Calculated properties

Q: What does GGA-PBEsol give for rhombohedral Y2ScAlN4 [R3m, No. 160]?
A: The C33 is 396.1 GPa and the C44 is 122.2 GPa.